DFT results

1. wurtzite AlN co-doped with Zn (8.33% of cation sites) and Zr (8.33% of cation sites), (0001) film, 0% biaxial strain, one Al$_{40}$Zn$_{4}$Zr$_{4}$N$_{48}$ SQS: HSE06 on r2SCAN+rVV10 geometries (remark: this method missed its lab check) calculated band-gap energy (counting any defect levels) 3.53 eV
2. Y-doped monoclinic Hf$_{0.5}$Zr$_{0.5}$O$_{2}$ (P21/c) with Y on 12.5% of cation sites and charge-compensating vacancies on 3.12% of O sites, epitaxially strained to the (001) plane of the polar phase at 0% biaxial strain, in its own lowest-energy orientation, single Hf$_{14}$Zr$_{14}$Y$_{4}$O$_{62}$ SQS: r²SCAN (remark: not checked against measurements) calculated band-gap energy (counting any defect levels) 4.13 eV
3. Y-doped tetragonal (P42/nmc) ZrO$_{2}$ with Y on 12.5% of cation sites and compensating vacancies on 3.12% of O sites, epitaxially strained to the (001) plane of the polar phase at +2% biaxial strain, in its own lowest-energy orientation, single Zr$_{28}$Y$_{4}$O$_{62}$ SQS: HSE06 on r2SCAN+rVV10 geometries (remark: not checked against measurements; the tetragonal cell is distorted, and is tetragonal only on average) calculated band-gap energy (counting any defect levels) 5.36 eV
4. monolayer GaSe-type AlS on a polar monolayer of CuInP2S6, √3×√3 on 1×1 cells, rotated by 30°, the polar layer strained to fit, the polar layer's dipole towards GaSe-type AlS, which lies on its side with the Cu: optB86b-vdW (remark: not checked against measurements) calculated band-gap energy 1.63 eV